Computed values

crystal & method & energy from the start [eV] \\
\hline
Si: silicon with 1 O and 2 H added, and 1 Si removed, structure 282661 & PBEsol & -0.68 \\